{"formula": "NaLiReBr6", "sg": "P-31c", "xc": "r2SCAN+rVV10", "ΘCW [K]": -57}
{"formula": "trigonal MgMn6Nb4O18", "sg": "No. 143", "xc": "r2SCAN+U", "ΘCW [K]": -123}